| crystal | space group | system | method | result |
|---|---|---|---|---|
| AlF3 | P4/nmm | (101) surface | r2SCAN | E_ads of CO (this calculation's functional) -0.70 eV; CO bond distance in the adsorbed state 1.118 Å |
| ScSbSe3 | Fddd | (001) slab, slab: large | r2SCAN+rVV10 | E_ads of CO (this calculation's functional) -0.24 eV |